Computed values

In3B3As4Sb2 in P3m1; GGA-PBEsol; reflectivity at 589 nm: 37.27 %; index of refraction at 589 nm: 3.593; extinction coefficient k at 589 nm: 1.347; index of refraction at 193 nm: 1.010; extinction coefficient k at 193 nm: 2.524
Ti8Sr5Ba3O24 in P4/mmm, -1.5% biaxial strain in the (110) plane; GGA-PBEsol; V/N: 11.8 Å³ per atom
Co4W2Nb in I4mm, on the lattice of NbW2Mo4; GGA-PBEsol; DOS within ~0.2 eV of EF: 1.250 states/eV per atom; spin polarisation of the electronic states near the Fermi level: -15.73 %; maximum atom-resolved spin moment: 1.668 μB
Sn2C9Si5 in R3m; r²SCAN; formation energy: 0.81 eV per atom
CrBaS2 in P4/nmm, spins up-down-up-down; GGA-PBEsol; mean distance to the closest neighbouring atom: 2.539 Å
Al2Ti in Cmmm, +6.75% shear strain between [001] and [010]; revTPSS; DOS within ~0.2 eV of EF: 0.453 states/eV per atom; E(ε) − E(0): 24.25 meV per atom; σ_shear: 7.439 GPa
Mn2Lu5C7 in Cmmm; GGA-PBE; maximum atom-resolved spin moment: 0.830 μB
PN2Br5 in P1; rev-vdW-DF2; formation energy: -0.39 eV per atom
Ga3Ru7 in C2/m; r²SCAN; DOS within ~0.2 eV of EF: 0.759 states/eV per atom
Sn3Co2Y3 in C2/m, -2.25% biaxial strain in the (001) plane; r²SCAN; DOS within ~0.2 eV of EF: 0.614 states/eV per atom; E(ε) − E(0): 13.07 meV per atom; mean in-plane stress σ∥ (positive = tensile): -4.214 GPa
Li3BrI2 in Imm2; GGA-PBEsol (remark: without LO-TO splitting); highest Γ-point phonon frequency: 339 1/cm
ordered Sr0.25Ca0.75Cu in P3m1; r²SCAN; a-axis lattice constant: 4.188 Å; length of lattice vector c: 14.53 Å; crystal density: 3.477 g/cm3; mean distance to the closest neighbouring atom: 2.743 Å
Ga3BP4 in I-42m, at 3 GPa; MVS; reciprocal of the direction-averaged inverse hole effective mass: 0.277 m_0
CH4N2Se in P4/nmm, at 0.5 GPa; r²SCAN+D3(BJ); V/N: 11.5 Å³ per atom
CrNbMo2W2C6 in Cm; r²SCAN; DOS within ~0.4 eV of EF: 0.332 states/eV per atom
Ta2AlC in P63/mmc, at 15 GPa; optB86b-vdW; calculated electronic band gap: 0.00 eV; vs observed: Ta2AlC (211 MAX phase, P63/mmc) at ambient pressure: band gap = 0 eV (a metal, no gap)
CaSO in Imm2; MACE-MPA-0 (machine-learned potential) (remark: doubtful: it relaxed to a cell whose proportions differ from the given one's by over 8%); formation energy: -1.87 eV per atom
GaInFe6B in P-6, no spin; r²SCAN+rVV10; V/N: 11.1 Å³ per atom
CdBaGeS4 in P21/m; PET-OMAD-S (machine-learned potential); compression modulus: 31 GPa
Ni3TiGe2 in P63/mmc; OFR2; DOS within ~0.4 eV of EF: 0.711 states/eV per atom
Ta2GaInO8 in Cm; PET-OMat-S (machine-learned potential); Hill shear modulus: 49.29 GPa; VRH-averaged elastic modulus E: 134.2 GPa; Poisson's ratio from the Hill-averaged bulk and shear moduli: 0.361; longitudinal sound speed in the polycrystalline material: 5.791 km/s; polycrystalline shear wave velocity: 2.702 km/s; elastic Debye temperature θD: 377.4 K
Na2GaBO4 in I-4; GGA-PBEsol; compression modulus: 102 GPa
Co6TiTaSc4 in I4/mmm; r²SCAN (remark: doubtful); polycrystalline shear wave velocity: 3.298 km/s; elastic Debye temperature θD: 442.1 K
TiSi (titanium monosilicide) in Pm-3m; DFT-LDA (remark: doubtful: the cell is unstable against strain in DFT); elastic modulus C11: -77.80 GPa; elastic modulus C12: 238.1 GPa; elastic modulus C44: -119.6 GPa
Al3InPSb3 in Pmm2; SOGGA11; lowest zone-center optical phonon frequency (negative if imaginary): 13.47 1/cm
Pb2Lu2O7 in Fd-3m; MACE-MPA-0 (machine-learned potential); V/N: 13.5 Å³ per atom
NbZrSi4C6 in Pmm2; r²SCAN; DOS within ~0.4 eV of EF: 0.172 states/eV per atom
Hf3ZrSe3Te5 in P3m1; r²SCAN+D3(BJ); a-axis lattice constant: 3.891 Å; length of lattice vector c: 26.26 Å; crystal density: 7.242 g/cm3; mean distance to the closest neighbouring atom: 2.777 Å; min. Te–1NN distance: 2.862 Å; longest Te–X distance (X = first-shell neighbor): 2.912 Å
SnCu3O4 in Pmm2; r²SCAN; DOS within ~0.4 eV of EF: 0.512 states/eV per atom; spin polarisation of the electronic states near the Fermi level: -38.51 %; maximum atom-resolved spin moment: 0.351 μB
NiNa2H4 in I4/mmm; HSE (remark: doubtful); Hill shear modulus: 26.05 GPa; VRH-averaged elastic modulus E: 63.80 GPa; elastic modulus C11: 90.89 GPa; elastic modulus C12: 22.76 GPa; Poisson's ratio from the Hill-averaged bulk and shear moduli: 0.224; longitudinal sound speed in the polycrystalline material: 5.256 km/s
Sn5In2Ti4Ge in Cm; PET-OMat-S (machine-learned potential); V/N: 20.8 Å³ per atom
AlGa3In4As8 in P-4m2; r²SCAN0 (remark: doubtful); reflectivity at 589 nm: 28.69 %; index of refraction at 589 nm: 3.307; extinction coefficient k at 589 nm: 0.015; index of refraction at 193 nm: 2.002